Calculated properties

A15 Zr<sub>3</sub>Au [Pm-3n, No. 223], gold–zirconium anti-site defect pair, charge: 0 by r2SCAN => formation energy of a close antisite pair 1.71 eV
double perovskite Sr<sub>2</sub>CaMoO<sub>6</sub>, F substituting for O, 4e site at (0.36, 0.23, 0.05), most favorable growth conditions for the defect by r²SCAN with HSE06 band edges (remark: further charges may be stable) => E<sub>form</sub> at the VBM (q = +1) -3.03 eV, E<sub>form</sub> at the VBM (q = 0) 0.01 eV